DFT results

We ran transition-state theory on r2SCAN+rVV10 (no better than guessing on published processes) on the initial uptake of HfI4 after the inhibitor acetylacetone (enol) (100 Pa; a full layer wherever it stays) on bare W(110) vs. a-SiO₂ (4.1 OH/nm²) (gas-phase precursor at a pressure of 10 Pa) (remark: this method missed its lab check on sticking probabilities; first steps on ideal surfaces, not a film's selectivity; one patch of a glass that a learned potential made; the reference surface relaxed to a lower form; the slab has a lower form; this approach missed its lab check on selectivity) and found that its log10[uptake rate on W(110) / uptake rate on SiO₂] at 150 °C is -17.8.